According to HSE06, Ge19Si12Te35.2Se33.8 glass (remark: a learned potential made the glass) has a calculated band gap excluding tail states of 1.701 eV.
At the HSE06 level, Ge34Si19Te9.4Se37.6 glass (remark: a learned potential made the glass) shows a calculated band gap excluding tail states of 1.881 eV.
At the HSE06 level, Ge17Se39.8S43.2 glass (remark: a learned potential made the glass) shows a calculated band gap excluding tail states of 2.742 eV.
At the HSE06 level, Ge21Se79 glass (remark: a learned potential made the glass) shows a calculated band gap excluding tail states of 2.394 eV.
At the HSE06 level, Ga15Te73.1S11.9 glass (remark: a learned potential made the glass) shows a calculated band gap excluding tail states of 1.286 eV.
According to r2SCAN+D3, As16Sb10Te48.8Se25.2 glass (remark: a learned potential made the glass) has a calculated band gap excluding tail states of 0.986 eV.
According to HSE06, Si5As18Te13.1Se63.9 glass (remark: a learned potential made the glass) has a calculated band gap excluding tail states of 2.043 eV.
At the HSE06 level, amorphous Ge20As16Ga15Se28.4S20.6 (remark: a learned potential made the glass) shows a calculated band gap excluding tail states of 2.156 eV.
At the HSE06 level, Ge28As24Te48 glass (remark: a learned potential made the glass) shows a calculated band gap excluding tail states of 1.351 eV.
At the HSE06 level, As31Sb14Te55 glass (remark: a learned potential made the glass) shows a calculated band gap excluding tail states of 1.232 eV.
According to HSE06, Ge13Si5Te72.2Se9.8 glass (remark: a learned potential made the glass) has a calculated band gap excluding tail states of 1.394 eV.
At the r2SCAN+D3 level, amorphous Ge29Si10S40.3Se20.7 (remark: a learned potential made the glass) shows a calculated band gap excluding tail states of 2.012 eV.
According to HSE06, Ge16Se84 glass (remark: a learned potential made the glass) has a calculated band gap excluding tail states of 2.311 eV.
According to HSE06, Ge23Sb18Te59 glass (remark: a learned potential made the glass) has a calculated band gap excluding tail states of 1.205 eV.
According to HSE06, amorphous Ge39Te61 (remark: a learned potential made the glass) has a calculated band gap excluding tail states of 1.184 eV.
According to HSE06, As44Se56 glass (remark: a learned potential made the glass) has a calculated band gap excluding tail states of 2.180 eV.
According to HSE06, Ge17Se83 glass (remark: a learned potential made the glass) has a calculated band gap excluding tail states of 2.312 eV.
According to HSE06, Ge13Si13As7Se67 glass (remark: a learned potential made the glass) has a calculated band gap excluding tail states of 2.494 eV.
At the r2SCAN+D3 level, amorphous Si18Sb5Te51.6Se25.4 (remark: a learned potential made the glass) shows a calculated band gap excluding tail states of 1.306 eV.
According to HSE06, Ge15Si7As35Te43 glass (remark: a learned potential made the glass) has a calculated band gap excluding tail states of 1.410 eV.
According to HSE06, Si13As17Te21S49 glass (remark: a learned potential made the glass) has a calculated band gap excluding tail states of 2.136 eV.
At the HSE06 level, amorphous As40Te48.6S11.4 (remark: a learned potential made the glass) shows a calculated band gap excluding tail states of 1.475 eV.
At the r2SCAN+D3 level, amorphous Ge30Sb19Si9Se42 (remark: a learned potential made the glass) shows a calculated band gap excluding tail states of 1.254 eV.
At the HSE06 level, Ge20Si9S71 glass (remark: a learned potential made the glass) shows a calculated band gap excluding tail states of 3.187 eV.
According to r2SCAN+D3, Si17Te25.7Se57.3 glass (remark: a learned potential made the glass) has a calculated band gap excluding tail states of 1.416 eV.
According to HSE06, As35Te65 glass (remark: a learned potential made the glass) has a calculated band gap excluding tail states of 1.301 eV.
According to r2SCAN+D3, Ge32Si7Se61 glass (remark: a learned potential made the glass) has a calculated band gap excluding tail states of 1.656 eV.
According to HSE06, Si17As11Te72 glass (remark: a learned potential made the glass) has a calculated band gap excluding tail states of 1.485 eV.
According to HSE06, amorphous Si15Se52.7Te32.3 (remark: a learned potential made the glass) has a calculated band gap excluding tail states of 1.760 eV.
According to r2SCAN+D3, Ge5As33Se51.5S10.5 glass (remark: a learned potential made the glass) has a calculated band gap excluding tail states of 1.793 eV.
At the HSE06 level, Ge32Si14As11Se43 glass (remark: a learned potential made the glass) shows a calculated band gap excluding tail states of 1.782 eV.
At the HSE06 level, amorphous As48Si10Te42 (remark: a learned potential made the glass) shows a calculated band gap excluding tail states of 1.497 eV.